crystal & symmetry & case & method & remark & result \\
\hline
trigonal SiO$_{2}$ & #152 & decohesion between adjacent (0001) planes, α-quartz structure, cut between atomic planes 0.54 Å apart, with O outermost on both sides, reconstructed in a cell of 4.91 × 8.51 Å & r2SCAN & not checked against measurements; may depend on the slab's thickness; the slab may have begun to change phase, so it may depend on the thickness & relaxed work of separation W$_{sep}$ for the lowest-energy structure found with r2SCAN (both surfaces combined) 1.162 J/m2 \\
hexagonal Be & #194 & decohesion between adjacent (0001) planes, interlayer spacing 1.78 Å at the cleavage plane & r2SCAN+rVV10 on r2SCAN geometries & not checked against measurements & ideal work of separation to form two surfaces relaxed with (1×1) periodicity 3.99 J/m2; unrelaxed work of separation (both surfaces combined) 4.04 J/m2; ideal cleavage strength (rigid separation, estimated at the opening where the r2SCAN stress peaks) 39.4 GPa \\
C54 TiSi2(001) / about 10 Å of melt-quenched TaN / C54 TiSi2(001) junction & - & mean of 3 small samples, listed from the bottom up, close-packed rows parallel, with a the shortest axis and c the longest & r2SCAN & this method missed its lab check; a learned potential made the glass; the parted faces rebuild; it has moments that may be an artifact & work of separation with relaxation, at the weakest rigid cut 2.97 J/m2 \\
cubic Mo & #229 & decohesion between adjacent (100) planes, interlayer spacing 1.58 Å at the cleavage plane, 4.46 Å × 4.46 Å reconstruction cell & RPBE on rescaled r2SCAN geometries & not checked against measurements; may be of another magnetic state & relaxed work of separation W$_{sep}$ for the lowest-energy structure found with r2SCAN (both surfaces combined) 5.98 J/m2 \\
hexagonal Zn & #194 & decohesion between adjacent (10$\bar{1}$0) planes, interlayer spacing 1.51 Å at the cleavage plane & r2SCAN & not checked against measurements; may depend on the slab's thickness & ideal work of separation to form two surfaces relaxed with (1×1) periodicity 1.722 J/m2 \\
tetragonal MoSi$_{2}$ & #139 & decohesion between adjacent (112) planes, C11b phase, cleavage between adjacent Si layers, interlayer spacing 0.67 Å & RPBE on rescaled r2SCAN geometries & not checked against measurements & ideal work of separation to form two surfaces relaxed with (1×1) periodicity 4.47 J/m2; unrelaxed work of separation (both surfaces combined) 4.96 J/m2; ideal cleavage strength (rigid separation, estimated at the opening where the r2SCAN stress peaks) 39.0 GPa \\
cubic AuAl$_{2}$ & #225 & decohesion between adjacent (100) planes, fluorite structure, cleaved between atomic planes 1.50 Å apart, one face Al-terminated and the other Au-terminated & RPBE on rescaled r2SCAN geometries & not checked against measurements & ideal work of separation to form two surfaces relaxed with (1×1) periodicity 2.57 J/m2; unrelaxed work of separation (both surfaces combined) 2.63 J/m2; ideal cleavage strength (rigid separation, estimated at the opening where the r2SCAN stress peaks) 16.8 GPa \\
hexagonal Ru & #194 & decohesion at a (0001) layer of scandium atoms substituting for ruthenium, Sc coverage 3.95 atoms nm⁻² or 1 per 4 primitive 1×1 cells, no net cell charge, cleavage through a 2.13 Å interlayer gap & RPBE on rescaled r2SCAN geometries & not checked against measurements & ideal work of separation to form two relaxed surfaces 4.18 J/m2 \\
tetragonal Pt$_{2}$Si & #139 & decohesion between adjacent (101) planes, cut between atomic planes 1.64 Å apart, with Pt outermost on both sides & r2SCAN+rVV10 on r2SCAN geometries & not checked against measurements & ideal work of separation to form two surfaces relaxed with (1×1) periodicity 3.40 J/m2; unrelaxed work of separation (both surfaces combined) 3.92 J/m2; ideal cleavage strength (rigid separation, estimated at the opening where the r2SCAN stress peaks) 26.4 GPa \\
tetragonal TaAl$_{3}$ & #139 & decohesion between adjacent (001) planes, D022 structure, cut between atomic planes 2.12 Å apart, with Al outermost on one side and Ta and Al on the other & r2SCAN & not checked against measurements & ideal work of separation to form two surfaces relaxed with (1×1) periodicity 4.45 J/m2; unrelaxed work of separation (both surfaces combined) 4.66 J/m2; critical cleavage stress σ$_{c}$ for rigid separation 31.0 GPa; displacement jump at peak traction 0.65 Å; ideal work of separation per severed bond (no relaxation) 0.53 eV \\
cubic Al & #225 & decohesion at a (111) layer of selenium atoms substituting for aluminum, Se coverage 3.63 atoms nm⁻² or 1 per 4 primitive 1×1 cells, no net cell charge, cleavage through a 2.30 Å interlayer gap & r2SCAN+rVV10 on r2SCAN geometries & not checked against measurements & ideal work of separation to form two relaxed surfaces 1.028 J/m2 \\
cubic Cu & #225 & decohesion at a (111) layer of molybdenum atoms substituting for copper, Mo coverage 4.52 atoms nm⁻² or 1 per 4 primitive 1×1 cells, no net cell charge, cleavage through a 2.06 Å interlayer gap & PBEsol on rescaled r2SCAN geometries & not checked against measurements; may be of another magnetic state & ideal work of separation to form two relaxed surfaces 3.47 J/m2 \\